SrCa₃Pt in C2, #5 | DFT (r2SCAN) | electrons per atom (filled shells, Pt 5d): 9.6 | band centre from the Fermi level (filled shells, Pt 5d): -3.24 eV
CaIr₂As₂ in P3₂21, #154 | DFT (r2SCAN) | electrons per atom (filled shells, Ir 5d): 8.0 | band centre from the valence band top (filled shells, Ir 5d): -3.24 eV | electrons per atom (filled shells, As 4s): 1.6 | band centre from the valence band top (filled shells, As 4s): -12.46 eV | electrons per atom (filled shells, As 4p): 3.7 | band centre from the valence band top (filled shells, As 4p): -4.68 eV
Cu₃V₂O₉(O₂) in C2/m, #12 | DFT (r2SCAN) | electrons per atom (filled shells, Cu 3d): 9.0 | band centre from the valence band top (filled shells, Cu 3d): -3.12 eV | electrons per atom (filled shells, V 3d): 2.9 | band centre from the valence band top (filled shells, V 3d): -3.97 eV | electrons per atom (filled shells, O 2p): 4.6 | band centre from the valence band top (filled shells, O 2p): -3.71 eV
Sr₄PdSn in C2/c, #15 | DFT (r2SCAN) | electrons per atom (filled shells, Pd 4d): 9.7 | band centre from the Fermi level (filled shells, Pd 4d): -2.80 eV | electrons per atom (filled shells, Sn 5s): 1.8 | band centre from the Fermi level (filled shells, Sn 5s): -6.96 eV | electrons per atom (filled shells, Sn 5p): 4.3 | band centre from the Fermi level (filled shells, Sn 5p): -1.43 eV
C₉H₁₃ClN₂O₆ in P2₁, #4 | r²SCAN+rVV10 | electrons per atom (filled shells, C 2p): 2.6 | band centre from the valence band top (filled shells, C 2p): -4.38 eV | electrons per atom (filled shells, H 1s): 0.5 | band centre from the valence band top (filled shells, H 1s): -5.72 eV | electrons per atom (filled shells, O 2p): 4.6 | band centre from the valence band top (filled shells, O 2p): -3.28 eV
Nd₂Zn₃Ge₆ in Cmcm, #63 | DFT (r2SCAN) | electrons per atom (filled shells, Ge 4p): 3.0 | band centre from the Fermi level (filled shells, Ge 4p): -3.39 eV
Pb₃O₅ in Cmce, #64 | DFT (r2SCAN) | electrons per atom (filled shells, Pb 6s): 1.3 | band centre from the valence band top (filled shells, Pb 6s): -6.45 eV | electrons per atom (filled shells, Pb 6p): 0.9 | band centre from the valence band top (filled shells, Pb 6p): -3.16 eV | electrons per atom (filled shells, O 2p): 4.9 | band centre from the valence band top (filled shells, O 2p): -2.13 eV
In₂GeTe₄ in I4̄2m, #121 | r²SCAN+rVV10 | electrons per atom (filled shells, Te 5s): 1.7 | band centre from the Fermi level (filled shells, Te 5s): -11.75 eV | electrons per atom (filled shells, Te 5p): 4.3 | band centre from the Fermi level (filled shells, Te 5p): -3.24 eV
TlAgBeF₄ in P2₁/m, #11 | DFT (r2SCAN) | electrons per atom (filled shells, F 2p): 5.6 | band centre from the valence band top (filled shells, F 2p): -3.51 eV
Y₂MgIr₂ in Immm, #71 | DFT (r2SCAN) | electrons per atom (filled shells, Y 4d): 2.1 | band centre from the Fermi level (filled shells, Y 4d): -2.59 eV | electrons per atom (filled shells, Ir 5d): 8.3 | band centre from the Fermi level (filled shells, Ir 5d): -2.57 eV
TbCoGa₅ in P4/mmm, #123 | DFT (r2SCAN) | electrons per atom (filled shells, Ga 4p): 2.0 | band centre from the Fermi level (filled shells, Ga 4p): -3.66 eV
Cu2ZnTiS4 in I-42m | DFT (r2SCAN) | electrons per atom (filled shells, S 3p): 4.9 | band centre from the valence band top (filled shells, S 3p): -3.64 eV
Co₃Ga₃Ge in R3̄m, #166 | DFT (r2SCAN) | electrons per atom (filled shells, Co 3d): 8.0 | band centre from the Fermi level (filled shells, Co 3d): -1.99 eV | electrons per atom (filled shells, Ga 4s): 1.1 | band centre from the Fermi level (filled shells, Ga 4s): -7.66 eV | electrons per atom (filled shells, Ga 4p): 2.2 | band centre from the Fermi level (filled shells, Ga 4p): -4.62 eV
Ho₂SiO₄S in Pbcm, #57 | DFT (r2SCAN) | electrons per atom (filled shells, S 3p): 4.8 | band centre from the valence band top (filled shells, S 3p): -2.02 eV
MnNiPd₆ in P4/mmm, #123 | DFT (r2SCAN) | electrons per atom (filled shells, Mn 3d): 5.4 | band centre from the Fermi level (filled shells, Mn 3d): -2.94 eV | electrons per atom (filled shells, Ni 3d): 8.7 | band centre from the Fermi level (filled shells, Ni 3d): -1.97 eV | electrons per atom (filled shells, Pd 4d): 9.3 | band centre from the Fermi level (filled shells, Pd 4d): -2.81 eV
CaFeCmO4 in Cmc21 | r²SCAN+U | electrons per atom (filled shells, Fe 3d): 5.7 | band centre from the valence band top (filled shells, Fe 3d): -5.66 eV | electrons per atom (filled shells, Cm 6d): 1.3 | band centre from the valence band top (filled shells, Cm 6d): -3.20 eV | electrons per atom (filled shells, Cm 5f): 7.1 | band centre from the valence band top (filled shells, Cm 5f): -1.37 eV